{"compound": "bare β-Mo2N(001) versus amorphous HfO2 with 6.7 OH per nm²", "system": "initial uptake of MoO2Cl2 with no inhibitor, precursor at 10 Pa", "method": "transition-state theory on r²SCAN+rVV10 (no better than guessing on published processes)", "remark": "this method missed its lab check on sticking probabilities; first steps on ideal surfaces, not a film's selectivity; one patch of a glass that a learned potential made; the slab has a lower form; this approach missed its lab check on selectivity; uptake on Mo2N(001) may be too high", "log₁₀ of the uptake-rate ratio of Mo₂N(001) to HfO₂ at 250 °C": 0.0, "log₁₀ of the uptake-rate ratio of Mo₂N(001) to HfO₂ at 400 °C": 0.0, "log₁₀ of the uptake-rate ratio of Mo₂N(001) to HfO₂ at 550 °C": 0.0}
{"compound": "amorphous Al₂O₃ surface with an OH density of 7.2 nm⁻²", "system": "reaction [C8H17O3P]H* + MoO2Cl2 → [C8H17O3P]MoO2Cl* + HCl at a full inhibitor layer of octylphosphonic acid (bound by OctPO3H2 → OctPO3H2*; 4.5 per nm²), 1.11 nm² cell", "method": "rev-vdW-DF2//r²SCAN+rVV10", "remark": "not checked against measurements; from a constrained structure, not a true saddle; one patch of a glass that a learned potential made; the constraint may raise the top; the products lie above the transition state; the reference layer relaxed to a lower form; the slab has a lower form", "TS energy relative to separated reactants [eV]": 1.11}
{"compound": "Co(0001), with a full layer of H in fcc hollows", "system": "MoF6 adsorbed, 0.84 nm² cell, gas at 10 Pa", "method": "transition-state theory on rev-vdW-DF2//r²SCAN+rVV10", "remark": "not checked against measurements; another reaction may be faster; crowded by its periodic images; the adsorbed molecule is an ion", "log10 of the fractional coverage of physisorbed or chemisorbed intact molecules in equilibrium with the gas at 250 °C, not counting reactions": -6.3}
{"compound": "p(2×2) asymmetric-dimer structure of clean Ge(100)", "system": "(tert-butyl)phosphine adsorbed, 1.28 nm² cell", "method": "HSE06-D3(BJ)//r²SCAN+rVV10", "remark": "not checked against measurements", "E_ads of the molecule (negative = bound) [eV]": -1.70}